Computed values

Compound & System & Functional & Remark & Result \\
\hline
Zn at the coincidence interface of Ru(0001) with bcc Ta(110) & one solute atom per 0.76 nm², matched at 6:5 surface cells, rotated by 19.5°, Ta strained by 0.2% and -1.8% & DFT-PBEsol & the same calculation in r2SCAN missed its lab check; an idealized interface, with no sites tried inside the Ta; the conductor would break within itself first & Rice-Wang strengthening energy per solute atom (positive = strengthening, negative = embrittling), solute remaining on the Ru surface -0.94 eV \\
O-doped coincidence interface between Ru(0001) and Ti(0001) & one solute atom per 1.01 nm², matched at 16:13 surface cells, rotated by 13.9°, Ti strained by 2.2% and 2.2% & RPBE & the same calculation in r2SCAN missed its lab check; an idealized interface, with no sites tried inside the Ti; a lower structure may exist; the conductor would break within itself first & Rice-Wang strengthening energy per solute atom (positive = strengthening, negative = embrittling), solute remaining on the Ru surface 1.41 eV \\
tantalum segregated at the Mo(001)∥TiN(001) coincidence interface & one solute atom per 0.79 nm², matched at 8:9 surface cells, rotated by 45°, TiN strained by -0.7% and -0.7% & RPBE & the same calculation in r2SCAN missed its lab check; an idealized interface, with no sites tried inside the TiN & Rice-Wang strengthening energy per solute atom (positive = strengthening, negative = embrittling), solute remaining on the Mo surface 0.28 eV \\
C at the fcc Rh Σ9 (114)[1-10] symmetric tilt GB & one solute atom per 1.23 nm² & RPBE & only its sign in r2SCAN was checked against measurements; the fracture surfaces are metastable & effect of solute on work of separation, per solute atom, Rice-Wang (positive = cohesion-enhancing, negative = embrittling), ground-state solute site on either fracture surface -0.75 eV \\
B at the Σ13 (510)[001] symmetric tilt grain boundary in bcc Mo & one solute atom per 0.76 nm² & RPBE & only its sign in r2SCAN was checked against measurements & effect of solute on work of separation, per solute atom, Rice-Wang (positive = cohesion-enhancing, negative = embrittling), ground-state solute site on either fracture surface 0.81 eV \\
Ru solute at the Σ13 (431)/[-111] symmetrical tilt grain boundary of fcc Cu & one solute atom per 0.98 nm² & DFT-r2SCAN & only its sign was checked against measurements & Rice-Wang embrittlement energy per solute atom, signed negative for embrittlers and positive for cohesion enhancers, solute not redistributed after cleavage 0.53 eV; change in work of separation per unit area (solute left in its as-cleaved position) 0.09 J/m^2 \\
Cl substituting for W at the (103)[010] symmetric tilt grain boundary in C11b WSi2 & one solute atom per 1.00 nm² & RPBE & not checked against measurements; a lower, rearranged form isn't counted & effect of solute on work of separation, per solute atom, Rice-Wang (positive = cohesion-enhancing, negative = embrittling), ground-state solute site on either fracture surface -5.77 eV \\
interfacial Cu in the Ir(111)/Ti-TiN(111) coincidence interface (Ti-terminated TiN) & one solute atom per 1.02 nm², matched at 16:13 surface cells, rotated by 13.9°, TiN strained by 0.8% and 0.8% & DFT-PBEsol & the same calculation in r2SCAN missed its lab check; an idealized interface, with no sites tried inside the TiN; the conductor would break within itself first & change in ideal work of separation per segregant atom, Rice-Wang thermodynamic model, segregant on the TiN fracture surface (negative if embrittling) -0.03 eV \\
H at the (11-23)[1-100] symmetric tilt grain boundary in hcp Ru & one solute atom per 0.83 nm² & DFT-r2SCAN & only its sign was checked against measurements; the host has moments that may be an artifact & effect of solute on work of separation, per solute atom, Rice-Wang (positive = cohesion-enhancing, negative = embrittling), ground-state solute site on either fracture surface -0.79 eV; change in ideal work of separation per area, solute in its most stable free-surface site on either side -0.15 J/m^2 \\
ruthenium segregated at the Cu(111)∥Ti(0001) coincidence interface & one solute atom per 0.66 nm², matched at 4:3 surface cells, rotated by 30°, Ti strained by -0.6% and -0.6% & RPBE & the same calculation in r2SCAN missed its lab check; an idealized interface, with no sites tried inside the Ti; the conductor would break within itself first & Rice-Wang strengthening energy per solute atom (positive = strengthening, negative = embrittling), solute remaining on the Ti surface -0.23 eV \\
H_i at the Σ3 (112)[1-10] STGB in CsCl-type RuAl & one solute atom per 0.87 nm² & RPBE & not checked against measurements & effect of solute on work of separation, per solute atom, Rice-Wang (positive = cohesion-enhancing, negative = embrittling), ground-state solute site on either fracture surface -0.68 eV \\
B substituting for Si at the coincidence interface of C54 TiSi2(001) with Ta-terminated WC-type TaN(0001) & one solute atom per 1.38 nm², matched at 7:19 surface cells, rotated by 4.2°, TaN strained by -1.2% and -1.8%, with a the shortest axis and c the longest & DFT-PBEsol & the same calculation in r2SCAN missed its lab check; an idealized interface, with no sites tried inside the TaN; the conductor would break within itself first & change in ideal work of separation per segregant atom, Rice-Wang thermodynamic model, segregant on the TiSi2 fracture surface (negative if embrittling) -0.47 eV \\